First-principles data

Crystal	Case	Functional	Remark	Bader charge on the reacting Hf atom in the transition state [e]	Bader charge on the reacting F atom in the transition state [e]	Bader charge on the reacting Ga atom in the transition state [e]	Bader charge on the reacting N atom in the transition state [e]
amorphous HfO₂ film surface carrying 6.7 fluorine atoms per nm²	ligand transfer F* + Ga(NMe2)3 → NMe2* + GaF(NMe2)2, which hands NMe2 to a top Hf atom (originally bonded to 5 F and 1 O), 1.19 nm² cell	r²SCAN+rVV10	one patch of a glass that a learned potential made; the surface is metastable, as it has a lower form	2.76	-0.76	1.77	-1.24